bare Ir(111), gain peak (mostly the antisymmetric deformation of CH3 bonded to N; the higher in wavenumber of 2 such) in the infrared difference spectrum (after less before, reacting groups only, field normal to the surface, 20 cm-1 line width) of the step Ti(NMe2)4 → Ti(NMe2)3* + NMe2*, 1.0 nm² cell / r²SCAN+rVV10 (remark: such values missed their lab check in r2SCAN+rVV10; the product may have lower forms) / harmonic wavenumber: 1485 cm-1
pristine β-Mo₂N(001), etch step *NH + HF(g) → F (on 1 Mo) + *NH-H (HF splitting its H-F bond; once the site has reacted with 1 HF), cell area 1.44 nm² / r²SCAN+rVV10 (remark: not checked against measurements; r2SCAN+rVV10's magnetism here may be an artefact; the surface is metastable, as it has a lower form) / adsorption energy before reaction (negative if bound): -0.97 eV / reaction energy (from the separated reactants to the product): -1.67 eV
monoclinic InGaZnO₄ (space group P2/m), O vacancy, Ga and Zn ordered in rows, charge +1, spin 1/2, on the O site with 3 In and 1 Zn at a mean 2.12 Å, about Cs symmetry, nucleus: In with 5 O at 2.12 to 2.20 Å, with the most spin / r²SCAN on HSE06 geometries (remark: this charge is never the stable one; the isotropic part lacks core polarization) / isotropic ¹¹⁵In hyperfine coupling a: 1018 MHz / axial ¹¹⁵In hyperfine coupling b (A∥ = a + 2b): 28.4 MHz
the reaction Si2H6* → 2 SiH3* on Rh(111) precovered with 2.5 Me-amd per nm², 1.57 nm² cell, Me-amd: N,N'-dimethylacetamidinate / optB88-vdW//rev-vdW-DF2 (remark: the same calculation in rev-vdW-DF2 missed its lab check on clean surfaces' barriers; a bond is so stretched that an adsorbate may be little more than its pieces; the path may rise further; only an estimate, as no saddle converged; further bonds break past the saddle) / reverse activation barrier from the separately adsorbed products: 4.03 eV
β-Si₃N₄ (space group P6₃/m), Al at the Si position neighboring Si on the N site, N site with 3 Si ligands, mean bond length 1.73 Å, net spin moment 0 μB when the charge is +2 and 1 μB when it is +1 / DD-r²SCAN + one-dimensional multiphonon theory with HSE06 coupling (remark: it has rearranged away from the named sites; one charge is never the lowest (negative U); such values missed their lab check badly, and real capture can be far faster) / direct multiphonon capture cross-section at 300 K (hole capture at charge +1): 9e-20 cm²
α-Al2O3 (space group R-3c), Pt on Al's site, charge -3, Pt relaxed off the site, no free-carrier scattering, 1e20 defects/cm³, averaged over directions / r²SCAN + T-matrix and Boltzmann transport (remark: this method missed its lab check on dopants that give free carriers; the defect's scattering is probably a little low; may not be converged in the phonon mesh) / lattice thermal conductivity at 300 K (with only the defect's force-constant change): 24.0 W/(m K)
tetragonal (P42/nmc) HfO₂ co-doped with 6.25 at.% Y and 6.25 at.% V (cation basis), no applied stress, one SQS realization with cell contents Hf₂₈Y₂V₂O₆₄ / r2SCAN meta-GGA (remark: not checked against measurements; the tetragonal cell is distorted, and is tetragonal only on average) / calculated band gap (counting any defect levels): 2.67 eV
monoclinic HfO₂ (space group P2₁/c), N at the O position neighboring Y at the Hf position, charge +3, spin 1/2, on the O site with 3 Hf at a mean 2.08 Å, about C1 symmetry, nucleus: Y with 6 O at 2.11 to 2.30 Å and 1 N at 2.95 Å, part of the defect, 2.95 Å from the atom with the most spin / PBEsol on HSE06 geometries (remark: the isotropic part lacks core polarization) / isotropic ⁸⁹Y hyperfine coupling a: 0.85 MHz / axial ⁸⁹Y hyperfine coupling b (A∥ = a + 2b): -0.12 MHz